ωB97M-V//ωB97X-D3(BJ) gives the gas-phase dissociation RuCpEt(CO)⁺ → RuCp(CO)⁺ + C2H5 (remark: not checked against measurements) a 0 K dissociation energy of 2.30 eV.